{"formula": "copper beryllium tin sulfide Cu₂BeSnS₄", "sg": "I4̄2m", "xc": "derived from AMSET without the carriers' screening of phonons (r2SCAN's bands fitted to HSE06's, with spin-orbit coupling), and from the phonons' Boltzmann equation (r2SCAN)", "ZT_max (p-type, T = 600 K, κph scaled from 300 K)": 0.298}
{"formula": "Cu₂HgSiS₄", "sg": "I4̄2m", "case": "temperature: 600, bands: hse06, carriers: holes, doping: 19", "xc": "derived from AMSET without the carriers' screening of phonons (r2SCAN's bands fitted to HSE06's, with spin-orbit coupling), and from the phonons' Boltzmann equation (r2SCAN)", "ZT_max (p-type, T = 600 K, κph scaled from 300 K)": 0.97}
{"formula": "SrCuScTe3", "sg": "Cmcm", "xc": "derived from AMSET without the carriers' screening of phonons (r2SCAN's bands fitted to HSE06's, with spin-orbit coupling), and from the phonons' Boltzmann equation (r2SCAN+rVV10)", "ZT_max (p-type, T = 600 K, κph scaled from 300 K)": 0.283}
{"formula": "MgCN₂ (magnesium carbodiimide)", "sg": "R3̄m", "xc": "derived from AMSET without the carriers' screening of phonons (r2SCAN's bands fitted to HSE06's, with spin-orbit coupling), and from the phonons' Boltzmann equation (r2SCAN)", "ZT_max (p-type, T = 600 K, κph scaled from 300 K)": 0.0279}
{"formula": "copper cadmium gallium sulfide CuCdGaS₃", "sg": "Cc", "case": "temperature: 300", "xc": "derived from AMSET without the carriers' screening of phonons (r2SCAN's bands fitted to HSE06's, with spin-orbit coupling), and from the phonons' Boltzmann equation (r2SCAN+rVV10)", "ZT_max (p-type, T = 600 K, κph scaled from 300 K)": 0.264}
{"formula": "Y₂SeS₂", "sg": "Immm", "xc": "derived from AMSET without the carriers' screening of phonons (r2SCAN's bands fitted to HSE06's, with spin-orbit coupling), and from the phonons' Boltzmann equation (r2SCAN+rVV10)", "ZT_max (p-type, T = 600 K, κph scaled from 300 K)": 0.082}
{"formula": "SrSn3Te4", "sg": "R-3m", "case": "temperature: 600, bands: hse06, carriers: holes, doping: 19", "xc": "derived from AMSET without the carriers' screening of phonons (r2SCAN's bands fitted to HSE06's, with spin-orbit coupling), and from the phonons' Boltzmann equation (r2SCAN+rVV10)", "ZT_max (p-type, T = 600 K, κph scaled from 300 K)": 0.295}
{"formula": "lithium mercury tin telluride Li₂HgSnTe₄", "sg": "I4̄2m", "xc": "derived from AMSET without the carriers' screening of phonons (r2SCAN's bands fitted to HSE06's, with spin-orbit coupling), and from the phonons' Boltzmann equation (r2SCAN+rVV10)", "ZT_max (p-type, T = 600 K, κph scaled from 300 K)": 0.556}
{"formula": "ZnCN₂ (zinc carbodiimide)", "sg": "I4̄2d", "xc": "derived from AMSET without the carriers' screening of phonons (r2SCAN's bands fitted to HSE06's, with spin-orbit coupling), and from the phonons' Boltzmann equation (r2SCAN+rVV10)", "ZT_max (p-type, T = 600 K, κph scaled from 300 K)": 0.143}
{"formula": "Ag₂Ga₂SeS₃", "sg": "C2", "xc": "derived from AMSET without the carriers' screening of phonons (r2SCAN's bands fitted to HSE06's, with spin-orbit coupling), and from the phonons' Boltzmann equation (r2SCAN)", "ZT_max (p-type, T = 600 K, κph scaled from 300 K)": 0.68}
{"formula": "copper cadmium aluminum sulfide CuCd₂AlS₄", "sg": "I4̄", "case": "temperature: 600, bands: hse06, carriers: holes, doping: 19", "xc": "derived from AMSET without the carriers' screening of phonons (r2SCAN's bands fitted to HSE06's, with spin-orbit coupling), and from the phonons' Boltzmann equation (r2SCAN)", "ZT_max (p-type, T = 600 K, κph scaled from 300 K)": 0.229}
{"formula": "chalcopyrite magnesium germanium diphosphide", "xc": "derived from AMSET without the carriers' screening of phonons (r2SCAN's bands fitted to HSE06's, with spin-orbit coupling), and from the phonons' Boltzmann equation (r2SCAN)", "ZT_max (p-type, T = 600 K, κph scaled from 300 K)": 0.098}
{"formula": "chalcopyrite BeGeP₂", "xc": "derived from AMSET without the carriers' screening of phonons (r2SCAN's bands fitted to HSE06's, with spin-orbit coupling), and from the phonons' Boltzmann equation (r2SCAN+rVV10)", "ZT_max (p-type, T = 600 K, κph scaled from 300 K)": 0.106}
{"formula": "CdZnGe₂P₄", "sg": "I4̄", "xc": "derived from AMSET without the carriers' screening of phonons (r2SCAN's bands fitted to HSE06's, with spin-orbit coupling), and from the phonons' Boltzmann equation (r2SCAN)", "ZT_max (p-type, T = 600 K, κph scaled from 300 K)": 0.277}
{"formula": "gallium aluminum nitride GaAlN₂", "sg": "Pna2₁", "case": "temperature: 600, bands: hse06, carriers: holes, doping: 19", "xc": "derived from AMSET without the carriers' screening of phonons (r2SCAN's bands fitted to HSE06's, with spin-orbit coupling), and from the phonons' Boltzmann equation (r2SCAN)", "ZT_max (p-type, T = 600 K, κph scaled from 300 K)": 0.0123}
{"formula": "ZnAlSbTe", "sg": "R3m", "xc": "derived from AMSET without the carriers' screening of phonons (r2SCAN's bands fitted to HSE06's, with spin-orbit coupling), and from the phonons' Boltzmann equation (r2SCAN+rVV10)", "ZT_max (p-type, T = 600 K, κph scaled from 300 K)": 0.137}
{"formula": "GaAs (gallium(III) arsenide)", "xc": "derived from AMSET without the carriers' screening of phonons (r2SCAN's bands fitted to HSE06's, with spin-orbit coupling), and from the phonons' Boltzmann equation (r2SCAN)", "ZT_max (p-type, T = 600 K, κph scaled from 300 K)": 0.095}
{"formula": "Be₅Te₃Se₂", "sg": "C2", "case": "temperature: 300", "xc": "derived from AMSET without the carriers' screening of phonons (r2SCAN's bands fitted to HSE06's, with spin-orbit coupling), and from the phonons' Boltzmann equation (r2SCAN+rVV10)", "ZT_max (p-type, T = 600 K, κph scaled from 300 K)": 0.058}
{"formula": "bismuth aluminum sulfide Bi₃AlS₆", "sg": "P2₁/m", "case": "temperature: 600, bands: hse06, carriers: holes, doping: 19", "xc": "derived from AMSET without the carriers' screening of phonons (r2SCAN's bands fitted to HSE06's, with spin-orbit coupling), and from the phonons' Boltzmann equation (r2SCAN+rVV10)", "ZT_max (p-type, T = 600 K, κph scaled from 300 K)": 0.225}
{"formula": "Zn₂SnGeP₄", "sg": "I4̄", "xc": "derived from AMSET without the carriers' screening of phonons (r2SCAN's bands fitted to HSE06's, with spin-orbit coupling), and from the phonons' Boltzmann equation (r2SCAN)", "ZT_max (p-type, T = 600 K, κph scaled from 300 K)": 0.192}
{"formula": "zinc beryllium telluride ZnBe₂Te₃", "sg": "Imm2", "case": "temperature: 600, bands: hse06, carriers: holes, doping: 19", "xc": "derived from AMSET without the carriers' screening of phonons (r2SCAN's bands fitted to HSE06's, with spin-orbit coupling), and from the phonons' Boltzmann equation (r2SCAN+rVV10)", "ZT_max (p-type, T = 600 K, κph scaled from 300 K)": 0.091}
{"formula": "Sr₄Se₃S", "sg": "R3̄m", "xc": "derived from AMSET without the carriers' screening of phonons (r2SCAN's bands fitted to HSE06's, with spin-orbit coupling), and from the phonons' Boltzmann equation (r2SCAN+rVV10)", "ZT_max (p-type, T = 600 K, κph scaled from 300 K)": 0.034}
{"formula": "Sc₂TeS₂", "sg": "Immm", "xc": "derived from AMSET without the carriers' screening of phonons (r2SCAN's bands fitted to HSE06's, with spin-orbit coupling), and from the phonons' Boltzmann equation (r2SCAN+rVV10)", "ZT_max (p-type, T = 600 K, κph scaled from 300 K)": 0.096}
{"formula": "Zn₄Se₃S", "sg": "I4̄2m", "case": "temperature: 600, bands: hse06, carriers: holes, doping: 19", "xc": "derived from AMSET without the carriers' screening of phonons (r2SCAN's bands fitted to HSE06's, with spin-orbit coupling), and from the phonons' Boltzmann equation (r2SCAN+rVV10)", "ZT_max (p-type, T = 600 K, κph scaled from 300 K)": 0.080}